Computed values

* Hf5PtZn4 in P4/mmm, (101) surface, 6.5 Å film: DFT-PBEsol surface energy 2.0 J m-2
* Ta2Ni2GeSi(010) slab in Pmc21, orthorhombic, t_film = 7.1 Å: DFT-HSE06 density of electronic states g(E) within roughly 0.2 eV on either side of the Fermi level 0.482 states/eV per atom
* KCrO2 in C2/m, monoclinic, Cr-site Sn (Sn_Cr), 1 out of 8: revM11 (remark: doubtful: the run may have ended in a false, metastable or unconverged electronic or spin state) net magnetic moment of the simulation cell (spin only) 2 μB
* Mn4GaAl in Cmmm, (100) surface, 7.8 Å film: DFT-PBEsol (remark: doubtful) theoretical bandgap energy 0.0 eV
* YSc2Te4, film, in (001) orientation,, thickness ≈ 13 Å, indices referred to the ordered cell, Se substituted for the outermost Te: DFT-HSE06 theoretical bandgap energy 0.0 eV
* FeCoNiGa in I-4m2, tetragonal, Co-site Au (Au_Co), 1 out of 8: PBEsol+DMFT maximum long-time d-shell magnetic moment in the paramagnetic phase 2.373 μB, max. instantaneous d moment 2.626 μB
* HfTaS2Se2 in Cm: r2SCAN+D3(BJ) density of electronic states g(E) within roughly 0.2 eV on either side of the Fermi level 0.347 states/eV per atom
* ScCu2O4 in I41/a, tetragonal, neutral He interstitial (He_i), 28-atom supercell, elemental reference states: DFT-r2SCAN energy of formation 2.7 eV
* MgScPt4Si2 in Amm2, orthorhombic, neutral Mg antisite on the Si site (Mg_Si) (9-fold site), supercell size: 24 atoms: r2SCAN+SOC density of electronic states g(E) within roughly 0.4 eV on either side of the Fermi level 0.314 states/eV per atom
* CdZn3S2Se2 in Cm, monoclinic: DFT-r2SCAN hole eff. mass (directional harmonic avg.) 0.347 m_e
* MnSeF in P3m1, trigonal, two-dimensional (2D) nanosheet, 1-layer: DFT-r2SCAN (remark: doubtful) E_vac − EF 5.6 eV
* LaCo2As2(101) slab in I4/mmm, tetragonal, t_film = 7.5 Å: DFT-PBEsol density of electronic states g(E) within roughly 0.2 eV on either side of the Fermi level 0.738 states/eV per atom, largest local spin magnetic moment μ_spin 0.000 μB